{"formula": "SrRh2B2N", "sg": "I4/mmm, tetragonal", "case": "(101) surface, terminated by half a layer of Sr over Rh", "xc": "r2SCAN", "direction-averaged surface stress (tensile positive) [N/m]": 2.2}
{"formula": "TlTi5Se8", "sg": "C2/m, monoclinic", "case": "(100) surface, terminated by Se over Ti", "xc": "r2SCAN", "direction-averaged surface stress (tensile positive) [N/m]": 0.7}
{"formula": "Ba3Al2Sn2", "sg": "Immm, orthorhombic", "case": "(013) surface, terminated by half a layer of Ba over Sn", "xc": "r2SCAN", "direction-averaged surface stress (tensile positive) [N/m]": 0.1}
{"formula": "B19 VPt", "sg": "Pmma", "case": "(100) surface, ending in VPt over VPt", "xc": "r2SCAN", "direction-averaged surface stress (tensile positive) [N/m]": 1.8}
{"formula": "PtB", "sg": "P-3m1", "case": "(01-11) surface, ending in B over Pt", "xc": "r2SCAN", "direction-averaged surface stress (tensile positive) [N/m]": 2.9}
{"formula": "V4SiSe4S4", "sg": "F-43m, cubic", "case": "(110) surface, terminated by half a layer of Se2S2 over V, V2SiSe2S2, V and Se2S2", "xc": "r2SCAN", "direction-averaged surface stress (tensile positive) [N/m]": 0.6}
{"formula": "NbPdSi", "sg": "Pnma, orthorhombic", "case": "(210) surface, terminated by Si over Nb", "xc": "r2SCAN", "direction-averaged surface stress (tensile positive) [N/m]": 2.8}
{"formula": "montroydite (HgO)", "sg": "Pnma", "case": "(021) surface, ending in O over 2 Hg", "xc": "r2SCAN+rVV10", "direction-averaged surface stress (tensile positive) [N/m]": 0.2}
{"formula": "beta-BaZn2P2", "case": "(101) surface, terminated by P over Zn", "xc": "r2SCAN", "direction-averaged surface stress (tensile positive) [N/m]": 0.2}
{"formula": "GdRh2", "sg": "Fd-3m, cubic", "case": "(311) surface, terminated by half a layer of Rh over Gd", "xc": "r2SCAN", "direction-averaged surface stress (tensile positive) [N/m]": 2.3}
{"formula": "VCr2C2", "sg": "Cmcm, orthorhombic", "case": "(010) surface, terminated by half a layer of C over half a layer of C and 2 Cr", "xc": "r2SCAN", "direction-averaged surface stress (tensile positive) [N/m]": -1.0}
{"formula": "Gd2Re3B6", "sg": "C2/c, monoclinic", "case": "(11-1) surface, terminated by B over Gd", "xc": "r2SCAN", "direction-averaged surface stress (tensile positive) [N/m]": 2.8}
{"formula": "Eu2BiS4", "sg": "Pnma, orthorhombic", "case": "(101) surface, terminated by S over Bi and Eu", "xc": "r2SCAN", "direction-averaged surface stress (tensile positive) [N/m]": 0.6}
{"formula": "YPdPtSi2", "sg": "P4/nmm, tetragonal", "case": "(100) surface, terminated by YPdPtSi2 over YPdPtSi2", "xc": "r2SCAN", "direction-averaged surface stress (tensile positive) [N/m]": 2.2}
{"formula": "CaPd2Al3", "sg": "P6/mmm", "case": "(10-10) surface, ending in half a plane of Al over Pd", "xc": "r2SCAN", "direction-averaged surface stress (tensile positive) [N/m]": 1.0}
{"formula": "Li8PtO6", "sg": "R-3, rhombohedral", "case": "(0001) surface, terminated by 3 Li over 3 O", "xc": "r2SCAN", "direction-averaged surface stress (tensile positive) [N/m]": 1.6}
{"formula": "Sc4TiN4", "sg": "I4/m, tetragonal", "case": "(101) surface, terminated by Sc over N, Sc and N", "xc": "r2SCAN", "direction-averaged surface stress (tensile positive) [N/m]": 0.5}
{"formula": "Ba3Sc2O6", "sg": "I4/mmm, tetragonal", "case": "(101) surface, terminated by ScO over O", "xc": "r2SCAN", "direction-averaged surface stress (tensile positive) [N/m]": 1.7}
{"formula": "Ag2GeSe2S", "sg": "Cmc21", "case": "(100) surface, ending in Se over Ag", "xc": "r2SCAN+rVV10", "direction-averaged surface stress (tensile positive) [N/m]": 0.4}
{"formula": "MoO2(NO3)2", "sg": "P21/c, monoclinic", "case": "(001) surface, terminated by O over N", "xc": "r2SCAN+rVV10", "direction-averaged surface stress (tensile positive) [N/m]": 0.0}
{"formula": "GdRhSi", "sg": "Pnma", "case": "(001) surface, ending in half a plane of Si over half a plane of Rh, half a plane of Rh, half a plane of Si and Gd", "xc": "r2SCAN", "direction-averaged surface stress (tensile positive) [N/m]": 1.0}
{"formula": "tetragonal Fe3B", "sg": "I-4, tetragonal", "case": "(110) surface, terminated by Fe over Fe and FeB", "xc": "r2SCAN", "direction-averaged surface stress (tensile positive) [N/m]": 2.2}
{"formula": "Nb2RhPt", "sg": "I4/mmm, tetragonal", "case": "(112) surface, terminated by Nb2RhPt over Nb2RhPt", "xc": "r2SCAN", "direction-averaged surface stress (tensile positive) [N/m]": 2.4}
{"formula": "SrPd2As2", "sg": "I4/mmm, tetragonal", "case": "(101) surface, terminated by half a layer of Sr over Pd", "xc": "r2SCAN", "direction-averaged surface stress (tensile positive) [N/m]": 0.9}
{"formula": "HoPdGa", "sg": "Pnma, orthorhombic", "case": "(001) surface, terminated by Ga over Pd", "xc": "r2SCAN", "direction-averaged surface stress (tensile positive) [N/m]": 0.9}
{"formula": "CaLaSn", "sg": "I4/mmm", "case": "(001) surface, ending in La over Sn", "xc": "r2SCAN", "direction-averaged surface stress (tensile positive) [N/m]": 1.0}
{"formula": "B2 OsAl", "case": "(110) surface, terminated by OsAl over OsAl", "xc": "r2SCAN", "direction-averaged surface stress (tensile positive) [N/m]": 4.1}
{"formula": "fergusonite YNbO4", "sg": "C2/c, monoclinic", "case": "(010) surface, terminated by 2 O over Y", "xc": "r2SCAN", "direction-averaged surface stress (tensile positive) [N/m]": 1.2}
{"formula": "ScCoSi2", "sg": "Cmcm, orthorhombic", "case": "(010) surface, terminated by Sc over 2 Si", "xc": "r2SCAN", "direction-averaged surface stress (tensile positive) [N/m]": 1.9}
{"formula": "Zr6O2N", "sg": "Pnnm, orthorhombic", "case": "(010) surface, terminated by Zr over 2 Zr", "xc": "r2SCAN", "direction-averaged surface stress (tensile positive) [N/m]": 1.0}
{"formula": "Ba3GeO5", "sg": "I4/mcm, tetragonal", "case": "(112) surface, terminated by half a layer of Ba over O", "xc": "r2SCAN", "direction-averaged surface stress (tensile positive) [N/m]": 0.0}
{"formula": "CaZn2P2", "sg": "P-3m1", "case": "(0001) surface, ending in Zn over P", "xc": "r2SCAN", "direction-averaged surface stress (tensile positive) [N/m]": 0.7}